First-principles data

an NbOI2-type monolayer of HfOI2 (relaxed from a polar start) was studied in PBEsol (remark: the same calculation in r2SCAN+rVV10 missed its lab check; it has no polar well), where its metal off-center displacement along the metal–oxygen chain axis equals 0.000 Å.
Within r2SCAN, monolayer TiOBr2 (NbOI2 type) (polar input structure, geometry optimized) (remark: the same calculation in r2SCAN+rVV10 missed its lab check) is found to have a metal off-center displacement along the metal–oxygen chain axis of 0.198 Å.